DFT results

Task: estimate the HSE06 result for interstitial B in diamond cubic Si (Fd-3m) (charge 0, spin 1/2, about Cs symmetry, nucleus: Si with 4 Si at 2.32 to 2.35 Å, 6.67 Å from the atom with the most spin) (remark: this charge is never the stable one; the isotropic part lacks core polarization).
Answer: isotropic ²⁹Si hyperfine parameter A_iso -16.9 MHz and anisotropic part b of the silicon-29 hyperfine interaction (where A∥ = a + 2b) -1.90 MHz